Task: estimate the PET-OMat-S+D3(BJ) (machine-learned potential) result for Mo2VTaO11 (space group R3m).
Answer: frequency of the lowest Γ-point optical mode (negative values denote imaginary frequencies) 28.40 cm^-1

Q: What does PET-MAD-S 1.6 (machine-learned potential) give for WZrO5 (space group I4mm)?
A: The frequency of the lowest Γ-point optical mode (negative values denote imaginary frequencies) is -172.4 cm^-1.